We ran HSE06 on HfVF$_6$ in #225 and found that its total magnetic moment per atom is 0.00 Bohr magnetons per atom.
When GdCdZn in #194 is calculated with r2SCAN, the maximum local magnetic moment is 7.29 μ_B, the saturation magnetization is 1.33 T, the magnitude of the spin polarisation of the Fermi-level density of states is 15 % and the energy by which FM order is favored over the best competing order is 31.9 meV per magnetic atom.
We ran PBE on YZrF$_7$ in #11 and found that its formation energy from the elements is -3.92 eV atom⁻¹.
When SrTc$_2$As$_2$ in #139 is calculated with r2SCAN, the maximum local magnetic moment is 0.81 μ_B, the saturation magnetization is 0.20 T, the magnitude of the spin polarisation of the Fermi-level density of states is 6 % and the energy by which FM order is favored over the best competing order is 1.2 meV per magnetic atom.
We ran DD-RSH-CAM with spin-orbit coupling on MgZnTe$_2$ in #122 and found that its theoretical DD-RSH-CAM minimum direct gap minus fundamental gap is 0.00 eV.
We ran HSE06 on LiMgH$_3$ in #148 and found that its theoretical bandgap is 4.97 eV.
We ran an optimally tuned hybrid (PBE-based) on NaCa$_4$(BO$_3$)$_3$ in #40 and found that its theoretical direct–fundamental bandgap difference (optimally tuned hybrid functional) is 0.00 eV, its tuned fraction of short-range exact exchange is 33.9 % and its quadratic spread of the Wannier function used to tune the functional is 1.01 Å².
When Cu$_2$BI$_5$ in #1 (spin-restricted) is calculated with HSE06+D3, the atomic volume is 28.5 A^3/atom.
We ran r2SCAN on Rb$_3$AsF$_6$ in #12 and found that its theoretical minimum direct band gap is 5.06 eV.
We ran PBE on Ba2MnReO6 in Fm-3m and found that its atomic volume is 13.8 A^3/atom.
When CoAuSe$_2$Br$_4$ in #15 is calculated with r2SCAN+rVV10, the total magnetic moment per atom is 0.00 Bohr magnetons per atom.
When V$_2$BeB$_6$ in #191 is calculated with r2SCAN, the bulk modulus is 261 GPa.